Simulation summary

Within r²SCAN, TiRh2Au6 (Immm, No. 71) (remark: doubtful: the cell and its end members may not have kept one structure) is found to have an alloy formation enthalpy from the I4/mmm parent compounds TiRh8 and TiAu8 of 8.368 meV/atom.